{"formula": "ZrNi2Al5", "sg": "I4/mmm", "case": "(100) surface, 8.0 Å film", "xc": "r2SCAN meta-GGA", "mean distance to the nearest neighbour [Å]": 2.485, "distance between the film's outermost nuclei [Å]": 6.109, "shortest distance between two atoms [Å]": 2.310}
{"formula": "Sc2YN3", "sg": "Cmcm, no. 63", "xc": "r2SCAN+D3(BJ)", "hole mass (harmonic mean over directions) [m_e]": 0.363}
{"formula": "SnCu2Au2", "sg": "P4/mbm, no. 127", "case": "(100) face, slab thickness = 13.8 Å", "xc": "HSE06 hybrid DFT", "remark": "doubtful", "work function [eV]": 4.3}
{"formula": "D019 Mn3Ge", "case": "Ir substituting for Ge, on 1 of 6 sublattice sites", "xc": "DFT (PBEsol)", "density of states within about 0.4 eV of the Fermi level [states/eV per atom]": 1.212, "spin polarisation near the Fermi level [%]": 34.04, "net spin moment of the cell [μB]": 18.83, "largest spin moment on one atom [μB]": 1.547}
{"formula": "B3 lithium chloride", "case": "Cd substituting for Li, on 1 of 27 sublattice sites", "observed": "undoped LiCl (phase not stated): band gap = 9.4 eV (minimum gap)", "xc": "N12-SX", "theoretical widest gap near the Fermi level [eV]": 4.231, "theoretical gap between filled and empty levels [eV]": 0.954, "net spin moment of the cell [μB]": 1, "largest spin moment on one atom [μB]": 0.352}
{"formula": "SrCoRuGe2", "sg": "I-4m2", "xc": "PET-OMat-S (machine-learned potential)", "volume [Å³ per atom]": 19}
{"formula": "Al3NiY3Ge2", "sg": "P-62m, no. 189", "case": "(10-10) face, slab thickness = 6.0 Å", "xc": "DFT (PBEsol)", "work function [eV]": 3.4}
{"formula": "MnCd2SbO6", "sg": "C2/m, no. 12", "xc": "HSE06 hybrid DFT", "remark": "not the ground state", "theoretical widest gap near the Fermi level [eV]": 2.552, "theoretical gap between filled and empty levels [eV]": 2.552, "largest spin moment on one atom [μB]": 3.521}
{"formula": "LaCdMg3Sr3", "sg": "I4mm, no. 107", "xc": "r2SCAN meta-GGA", "formation energy [eV per atom]": -0.1}
{"formula": "UCoP2", "sg": "P4/nmm", "case": "(100) surface, 7.3 Å film", "xc": "optB86b-vdW", "remark": "doubtful: it includes the strain energy of another functional's geometry", "surface energy [J/m²]": 1.8}
{"formula": "AgPt3La4", "sg": "Pmm2, no. 25", "case": "Mg substituting for Ag, on 1 of 4 sublattice sites", "xc": "PET-MAD-S 1.6 (machine-learned potential)", "substitution energy [eV]": 0.6}
{"formula": "nickel aluminate spinel", "case": "Co substituting for Ni, with 12.5% cobalt", "xc": "r2SCAN meta-GGA", "remark": "doubtful: the cells may differ in a second way, such as a distortion that only some of them made, so their differences needn't come from the stated change", "density of states within about 0.4 eV of the Fermi level [states/eV per atom]": 0.233}
{"formula": "Ag2SiS3", "sg": "Cmc21", "case": "(100) surface, 5.7 Å film", "xc": "LAK", "ionization potential [eV]": 5.9}
{"formula": "ZnCuHfMg", "sg": "F-43m, no. 216", "xc": "HSE06 hybrid DFT", "remark": "doubtful: it includes the strain energy of another functional's geometry", "formation energy [eV per atom]": -0.1}
{"formula": "Al4Au3AgO8", "sg": "Imm2, no. 44", "xc": "SevenNet-l3i5 (machine-learned potential)", "volume [Å³ per atom]": 12}
{"formula": "Ra2FeTaO6", "sg": "Fm-3m", "case": "neutral Ra vacancy, 40-atom cell, from the pure elements", "xc": "r2SCAN+rVV10", "remark": "not the ground state", "formation energy [eV]": 9.3}
{"formula": "InGaPAs", "sg": "P2221", "xc": "DFT (PBEsol)", "elastic Debye temperature [K]": 309.6}
{"formula": "Co2PtNi", "sg": "I4/mmm", "xc": "EAM (force field)", "lowest optical phonon at the zone centre (negative if imaginary) [cm⁻¹]": 147.7}
{"formula": "kesterite-type copper zinc germanium sulfide", "case": "Nb substituting for Ge, on 1 of 4 sublattice sites", "xc": "DFT (PBEsol)", "net spin moment of the cell [μB]": 0.926, "largest spin moment on one atom [μB]": 0.613}
{"formula": "Pd3Co3Fe2", "sg": "P-4m2, no. 115", "case": "neutral B at an interstitial site, 32-atom host supercell, chemical potentials taken from the elemental phases", "xc": "PET-OMat-S (machine-learned potential)", "formation energy [eV]": 0.1}
{"formula": "Y2RuCo", "sg": "Fm-3m", "xc": "DFT-LDA", "theoretical band gap [eV]": 0.0}
{"formula": "SnPbMgS3", "sg": "P3m1, no. 156", "case": "(11-20) face, slab thickness = 7.9 Å", "xc": "DFT (PBEsol)", "mean distance to the nearest neighbour [Å]": 2.559, "distance between the film's outermost nuclei [Å]": 6.491, "shortest distance between two atoms [Å]": 2.450}
{"formula": "Pd2Ti", "sg": "I4/mmm, no. 139", "case": "Pb substituting for Pd, on 1 of 18 sublattice sites", "xc": "PET-OMat-S (machine-learned potential)", "substitution energy [eV]": 0.8}
{"formula": "La2OS2", "sg": "Cmc21, no. 36", "case": "(010) face, slab thickness = 15.3 Å", "xc": "HSE06 hybrid DFT", "theoretical band gap [eV]": 2.9}